Calculations on ordered Sc₀.₅Al₀.₅N [No. 156] with DFT-r2SCAN (remark: without LO-TO splitting) yield a highest-frequency Γ mode without LO–TO splitting of 690 cm⁻¹.
Calculations on TiO [P-62m] (+3% biaxial strain in the (0001) plane) with DFT-r2SCAN (remark: without LO-TO splitting) yield a highest-frequency Γ mode without LO–TO splitting of 539 cm⁻¹.
Calculations on ordered In₀.₅Al₀.₅Sn [No. 123] with DFT-HSE06 (remark: doubtful: it relaxed to a cell whose proportions differ from the given one's by over 8%; without LO-TO splitting) yield a highest-frequency Γ mode without LO–TO splitting of 184 cm⁻¹.
Calculations on Cd2HgSe3 [Cc] (+1.5% biaxial strain in the (001) plane) with DFT-r2SCAN (remark: without LO-TO splitting) yield a highest-frequency Γ mode without LO–TO splitting of 182 cm⁻¹.
Calculations on K₂NaBi [No. 216] with MACE-MPA-0 (machine-learned potential) (remark: without LO-TO splitting) yield a highest-frequency Γ mode without LO–TO splitting of 125 cm⁻¹.
Calculations on CuAl2-type Ta₂Ni (biaxial ε_∥ = +3%, (001) plane) with AM05 (remark: without LO-TO splitting) yield a highest-frequency Γ mode without LO–TO splitting of 390 cm⁻¹.
Calculations on ZrSi₂O₆ [No. 12] with DFT-PBEsol (remark: without LO-TO splitting) yield a highest-frequency Γ mode without LO–TO splitting of 917 cm⁻¹.
With DFT-r2SCAN, we obtain for monoclinic Cu₂SiS₃ (biaxial ε_∥ = +3%, (001) plane) (remark: without LO-TO splitting) a highest-frequency Γ mode without LO–TO splitting of 526 cm⁻¹.
With DFT-PBEsol, we obtain for CaNiAlSi₂ [No. 119] (with the lattice vectors of CaPdAlSi₂) (remark: without LO-TO splitting) a highest-frequency Γ mode without LO–TO splitting of 394 cm⁻¹.
With DFT-r2SCAN, we obtain for In2B2O4SeS [Cm] (remark: without LO-TO splitting) a highest-frequency Γ mode without LO–TO splitting of 1484 cm⁻¹.
With AM05, we obtain for KMgBiBr₆ [No. 149] (remark: without LO-TO splitting) a highest-frequency Γ mode without LO–TO splitting of 257 cm⁻¹.
Calculations on YLaCu [No. 63] with MACE-MPA-0 (machine-learned potential) (remark: doubtful: it relaxed to a cell whose proportions differ from the given one's by over 8%; without LO-TO splitting) yield a highest-frequency Γ mode without LO–TO splitting of 132 cm⁻¹.
Calculations on Au₃In [No. 59] ([001] axis strained by -3%, remaining dimensions unchanged) with DFT-PBEsol (remark: without LO-TO splitting) yield a highest-frequency Γ mode without LO–TO splitting of 168 cm⁻¹.
Calculations on PtAgCu₃ [No. 160] (with the lattice vectors of NiAgCu₃) with DFT-r2SCAN (remark: without LO-TO splitting) yield a highest-frequency Γ mode without LO–TO splitting of 295 cm⁻¹.
Calculations on α-Bi2SeO5 [Aem2] (-1.6% biaxial strain in the (100) plane) with r2SCAN+D3(BJ) (remark: without LO-TO splitting) yield a highest-frequency Γ mode without LO–TO splitting of 823 cm⁻¹.
Calculations on NbAgRu [No. 194] with DFT-PBEsol (remark: without LO-TO splitting) yield a highest-frequency Γ mode without LO–TO splitting of 239 cm⁻¹.